We ran r2SCAN+rVV10 on Bi2InSe4I in R3m and found that its hole effective mass in the heaviest direction is 13.13 m_e, its energy separation between the highest and second-highest valence bands at the VBM k-point is 0.45 eV, its minimum CB to CB+1 separation ΔE_min around the CBM is 0.52 eV, its minimum VB1–VB2 splitting over states near the VBM is 0.39 eV and its average in-plane hole effective mass is 1.36 m_e. We ran DFT-r2SCAN on ordered Na0.625Li0.375NbO3 in R3 and found that its static k value is 36.